GaIrCaSrO₆ (Cm), [001] axis strained by +2%, remaining dimensions unchanged
functional: DFT (PBEsol)
net magnetization: 0.18 Bohr magnetons per atom